DFT results

Compound, Symmetry, System, Functional, Remark, Result
Ba2Ca4Sr3Mg3, C2/m, -, DFT (PBEsol), -, bulk modulus 16 GPa
In3S, R-3m, -, r2SCAN meta-GGA, doubtful: two programs disagree under PBEsol, lattice constant c 23.19 Å
α-Mg2C3, -, -, HISS, -, calculated smallest direct gap 3.876 eV
CaCdSi, P63/mmc, -, DFT (PBEsol), -, volume 22.4 Å³ per atom
Cu2ZrP2, P-3m1, +4.5% uniaxial strain along [0001], r2SCAN meta-GGA, -, lowest optical phonon at the zone centre (negative if imaginary) 107.7 cm⁻¹
ordered Mg0.2Hg0.8S, R3m, -, r2SCAN+rVV10, -, calculated band gap 0.21 eV
Zn4AuPt3, P4/mmm, -, PET-MAD-S 1.6 (machine-learned potential), -, volume 14.6 Å³ per atom
Zr4Ta4Se3S, I4mm, on the lattice of Ti4Ta4Se3S, vdW-DF3-opt2, -, density of states within about 0.4 eV of the Fermi level 0.497 states/eV per atom
Nb2CSb MAX phase, P63/mmc, -, HSE06 hybrid DFT, -, lowest optical phonon at the zone centre (negative if imaginary) 92.04 cm⁻¹
Ag2Mg, C2/c, -, DFT (PBEsol), -, density 7.719 g/cm³; mean distance to the nearest neighbour 2.825 Å; lattice constant a 8.540 Å; lattice constant b 5.056 Å; lattice constant c 5.847 Å; β of the conventional cell 125.1 °
1T-PtS2, P-3m1, +1.5% (10-10) biaxial strain, rVV10, -, "energy relative to the unstrained cell 2.977 meV/atom; mean in-plane stress, positive in tension 1.633 GPa"
Al2Cu2Ru, Cm, -, r2SCAN meta-GGA, -, resistivity at 300 K 32.2 μΩ cm
Ba2TiPdO6, Fm-3m, on the lattice of Ba2ZrPdO6, BEEF-vdW, -, calculated smallest direct gap 0.278 eV
ZrAu2Ga, Fm-3m, -, DFT (PBEsol), -, formation energy -0.48 eV per atom
TlHF2, R-3m, -, r2SCAN meta-GGA, -, volume 19.4 Å³ per atom
ordered Mg0.5Zn0.5SiSbP, C2, -, HISS, -, calculated band gap 1.33 eV
AgAu5, P-62m, shear strain of +0.75% between the [0001] and [11-20] directions, DFT (PBEsol), -, lowest optical phonon at the zone centre (negative if imaginary) 47.76 cm⁻¹
ordered BeCd0.5Zn1.5Te3, P3m1, -, HSE06 hybrid DFT, -, calculated smallest direct gap 2.201 eV
MoTiGe2, Imm2, -, BEEF-vdW, -, calculated band gap 0.00 eV
InAgTe2O8, C2/m, -1.5% (001) biaxial strain, DFT (PBEsol), -, lowest optical phonon at the zone centre (negative if imaginary) 55.07 cm⁻¹
CrSc2CuO6, C2/m, -, PET-OMat-S (machine-learned potential), doubtful: it relaxed to a cell whose proportions differ from the given one's by over 8%, shear modulus (Hill average) 41.06 GPa; Young's modulus (Hill average) 110.9 GPa; highest zone-centre vibration of the computed cell 662.4 cm⁻¹; Poisson's ratio (Hill average) 0.350; longitudinal speed of sound in a polycrystal 6.311 km/s; transverse speed of sound in a polycrystal 3.028 km/s
In3Ti5, Cmmm, -, DFT (PBEsol), -, density of states within about 0.2 eV of the Fermi level 1.213 states/eV per atom; shear modulus (Hill average) 46.65 GPa; Young's modulus (Hill average) 122.7 GPa; Poisson's ratio (Hill average) 0.315; longitudinal speed of sound in a polycrystal 5.071 km/s; transverse speed of sound in a polycrystal 2.635 km/s
ordered CrIn0.5Ga0.5O3, Pm, -, WC, -, density of states within about 0.2 eV of the Fermi level 0.086 states/eV per atom; spin polarisation near the Fermi level 91.87 %; largest spin moment on one atom 2.838 μB
ordered Ga0.5Al0.5Te, Pnma, -, PET-OMat-S (machine-learned potential), -, lowest optical phonon at the zone centre (negative if imaginary) 20.19 cm⁻¹; mean lattice thermal conductivity at 300 K 0.700 W/(m K); mean lattice thermal conductivity at 300 K with a single isotope of each element 0.703 W/(m K)
ZrTa3C4, Pmmm, -, DFT (PBEsol), -, bulk modulus 316 GPa
TaRhCoZn, I-4m2, at 10 GPa, DFT-LDA, -, density of states within about 0.2 eV of the Fermi level 0.355 states/eV per atom; mean Fermi velocity 5.266 10⁵ m/s
Ti3STe5, P3m1, using the Zr3STe5 cell parameters, HSE06 hybrid DFT, -, density of states within about 0.2 eV of the Fermi level 0.234 states/eV per atom
BiAgK2Rb3Sb, R3m, -, DFT (PBEsol), -, volume 39.1 Å³ per atom
Ti2GeN, R-3m, -, r2SCAN meta-GGA, -, calculated band gap 0.00 eV
HgTiHf, P4/nmm, -, PET-OMAD-S (machine-learned potential), -, bulk modulus 108 GPa
ordered K0.5Na0.5ZnP, P4mm, -, PET-OMat-S (machine-learned potential), -, shear modulus (Hill average) 16.60 GPa; Young's modulus (Hill average) 40.51 GPa; elastic constant C11 78.73 GPa; elastic constant C12 15.91 GPa; elastic constant C13 14.42 GPa; elastic constant C33 19.34 GPa
Lu4N2TeSSe, Cm, -, HSE06 hybrid DFT, doubtful: it includes the strain energy of another functional's geometry, energy of mixing from Lu4N2S2Se and Lu4N2Te2Se in the C2/m structure 23.37 meV/atom